Computed values

At the r2SCAN, against HSE06's band edges level, interstitial As in Y2MoO6 [C2/c] shows an EC − ED of 0.94 eV and a trap depth of the deepest defect level, relative to the nearest band edge of 1.49 eV.

At the r2SCAN level, a (110)-oriented surface of ZrTiCu [I4mm, tetragonal] shows a surface energy γ of 1.98 J/m^2.

At the the study of doping limits (r2SCAN, against HSE06's band edges) level, K2Si4O9 [P6_3/m, hexagonal] shows an n-type doping limit (E_CBM − EF) of 1.34 eV and a p-type pinning level E_pin − E_VBM of 0.11 eV.

At the RPBE level, a (201)-oriented surface of Ce7Ti4O6Se12 [Cm, monoclinic] shows a H2O adsorption energy (RPBE) of -0.66 eV.